Computed values

1. ordered CuIn$_{0.5}$Ga$_{0.5}$O$_2$ in P$\bar{3}$m1, (10$\bar{1}$1) slab, terminated by a half-occupied layer of In over O: r2SCAN tensile surface stress averaged over directions 1.4 N/m
2. B2 MnNi in Pm-3m, (110) surface, ending in MnNi over MnNi: r2SCAN tensile surface stress averaged over directions 2.4 N/m
3. Ru$_3$W in Pm$\bar{3}$m, (111) slab, terminated by Ru3W over Ru3W: r2SCAN tensile surface stress averaged over directions 2.0 N/m
4. Sc6Al2N in Fm-3m, (111) surface, ending in Sc3Al over N: r2SCAN tensile surface stress averaged over directions 0.9 N/m
5. SnVRh$_2$ in I4/mmm, (112) slab, terminated by SnVRh2 over SnVRh2: r2SCAN tensile surface stress averaged over directions 2.8 N/m
6. OsSm$_3$ in Pnma, (001) slab, terminated by 2 Sm over Sm: r2SCAN tensile surface stress averaged over directions 1.3 N/m
7. BaMn2P2 in I4/mmm, (103) surface, ending in Mn over P: r2SCAN tensile surface stress averaged over directions 0.6 N/m
8. MnBaSbF in P4/nmm, (101) slab, terminated by Ba over MnF: r2SCAN+rVV10 tensile surface stress averaged over directions -0.1 N/m
9. Sr3Al2Ge2 in Immm, (013) surface, ending in Sr over Al: r2SCAN tensile surface stress averaged over directions 0.3 N/m
10. Sn$_3$Ca$_9$O$_2$ in P$\bar{3}$m1, (0001) slab, terminated by Ca$_3$Sn over O, Ca$_3$Sn and O: r2SCAN tensile surface stress averaged over directions 0.6 N/m
11. SnAg$_3$Ca$_4$ in R$\bar{3}$m, (0001) slab, terminated by a half-occupied layer of Ag over Ca, Ag, Ca and Sn: r2SCAN tensile surface stress averaged over directions 0.9 N/m
12. C$_6$H$_{15}$NO$_8$ in P2$_1$, (100) slab, terminated by H (out of HO) over H, O (out of HO) and H: r2SCAN+rVV10 tensile surface stress averaged over directions 0.2 N/m
13. InPd$_2$Dy$_2$ in P4/mbm, (201) slab, terminated by Pd over Dy: r2SCAN tensile surface stress averaged over directions 0.9 N/m
14. NaCuF$_3$ (sodium copper trifluoride) in P2$_1$/c, (001) slab, terminated by Na over F: r2SCAN tensile surface stress averaged over directions 0.0 N/m
15. FeMoV$_2$ in Fm$\bar{3}$m, (111) slab, terminated by a half-occupied layer of Fe over V: r2SCAN tensile surface stress averaged over directions 1.0 N/m
16. monoclinic lanthanum disulfide, (001) slab, terminated by LaS over S: r2SCAN tensile surface stress averaged over directions -0.3 N/m
17. GaNiEr in Pnma, (101) slab, terminated by Er over ErNi: r2SCAN tensile surface stress averaged over directions 0.6 N/m
18. ZnPt$_2$LaSi in P4/nmm, (100) slab, terminated by ZnPt2LaSi over ZnPt2LaSi: r2SCAN tensile surface stress averaged over directions 1.4 N/m
19. Hf$_5$Ge$_3$ in P6$_3$/mcm, (0001) slab, terminated by a half-occupied layer of Hf over Hf$_3$Ge$_3$: r2SCAN tensile surface stress averaged over directions 2.2 N/m
20. Pt$_3$Hf$_2$ in I4/mmm, (001) slab, terminated by Pt over Hf: r2SCAN tensile surface stress averaged over directions 4.4 N/m
21. Fe$_6$ZrGe$_4$ in R$\bar{3}$m, (10$\bar{1}$1) slab, terminated by a half-occupied layer of Zr over Fe: r2SCAN tensile surface stress averaged over directions 1.2 N/m
22. HfFeP in Pnma, (101) surface, ending in HfP over Hf: r2SCAN tensile surface stress averaged over directions 2.1 N/m
23. B2 PtSc, (111) slab, terminated by a half-occupied layer of Pt over Sc: r2SCAN tensile surface stress averaged over directions 1.9 N/m
24. Zn$_3$Sb$_2$ (trizinc diantimonide) in C2/m, (100) slab, terminated by Zn over Sb: r2SCAN+rVV10 tensile surface stress averaged over directions -0.4 N/m
25. Sc3Ru3Ge2B in P-62m, (10-10) surface, ending in Sc over Ge: r2SCAN tensile surface stress averaged over directions 3.3 N/m
26. Cs$_2$Hg$_3$I$_8$·H$_2$O in Cm, (010) slab, terminated by HgI over I: r2SCAN+rVV10 tensile surface stress averaged over directions 0.0 N/m
27. La3In5 in Cmcm, (110) surface, ending in half a plane of In over La: r2SCAN tensile surface stress averaged over directions 0.7 N/m
28. beta-Hg$_3$K$_2$Ge$_2$S$_8$, (10$\bar{1}$) slab, terminated by 2 S over 2 S and Ge: r2SCAN+rVV10 tensile surface stress averaged over directions 0.6 N/m
29. Fe6GaAl in P4/mmm, (112) surface, ending in Fe6GaAl over Fe6GaAl: r2SCAN tensile surface stress averaged over directions 2.0 N/m
30. RhTi$_5$Sb$_2$ in I4/mcm, (101) slab, terminated by a half-occupied layer of TiRh over Ti: r2SCAN tensile surface stress averaged over directions 0.3 N/m
31. Ca3Au2Ga4 in C2/m, (001) surface, ending in CaGa over Au: r2SCAN tensile surface stress averaged over directions 1.0 N/m
32. MgCu$_2$SiTe$_4$ in I$\bar{4}$2m, (110) slab, terminated by a half-occupied layer of Cu over Te: r2SCAN+rVV10 tensile surface stress averaged over directions 0.3 N/m